{"formula": "tetragonal intermetallic ZrGa", "sg": "I4₁/amd", "case": "geometry optimized at the r²SCAN level", "xc": "r2SCAN + Boltzmann transport with a constant relaxation time", "remark": "this method missed its lab check on Hall coefficients for a constant mean free path; the mean Hall coefficient's sign depends on the scattering that is assumed; so anisotropic that a polycrystal's value can lie far from the mean", "weak-field ordinary Hall coefficient at 295 K with the magnetic field along the a axis [×10⁻¹⁰ m³/C]": 0.703, "weak-field ordinary Hall constant at 295 K for a c-axis field (positive if hole-like) [×10⁻¹⁰ m³/C]": 0.917, "low-field ordinary Hall constant at 295 K, averaged over field directions (positive if hole-like) [×10⁻¹⁰ m³/C]": 0.774}
{"formula": "orthorhombic hafnium cobalt arsenide (HfCoAs)", "sg": "Pnma", "case": "DFT-r2SCAN optimised structure, b_0 < a_0 < c_0", "xc": "PBEsol + Boltzmann transport with a constant relaxation time", "remark": "the same calculation in r2SCAN missed its lab check on Hall coefficients for a constant mean free path; its Fermi surface is small, so slight doping could change this greatly", "weak-field ordinary Hall coefficient at 295 K with the magnetic field along the a axis [×10⁻¹⁰ m³/C]": -245, "ordinary R_H at 295 K (H ∥ b, low-field limit, negative if electron-like) [×10⁻¹⁰ m³/C]": -16.3, "weak-field ordinary Hall constant at 295 K for a c-axis field (positive if hole-like) [×10⁻¹⁰ m³/C]": 162, "low-field ordinary Hall constant at 295 K, averaged over field directions (positive if hole-like) [×10⁻¹⁰ m³/C]": -33.0}
{"formula": "half-Heusler ZnNiSb", "case": "geometry optimized at the r²SCAN level", "xc": "r2SCAN + Boltzmann transport with a constant mean free path", "remark": "this method missed its lab check", "ordinary Hall coefficient R_0 in the weak-field limit at 295 K (negative for electron-like carriers) [×10⁻¹⁰ m³/C]": 1.89}
{"formula": "cubic intermetallic PdHg", "sg": "P2₁3", "case": "geometry optimized at the r²SCAN level", "xc": "LAK + Boltzmann transport with a constant mean free path", "remark": "the same calculation in r2SCAN missed its lab check", "ordinary Hall coefficient R_0 in the weak-field limit at 295 K (negative for electron-like carriers) [×10⁻¹⁰ m³/C]": -1.78}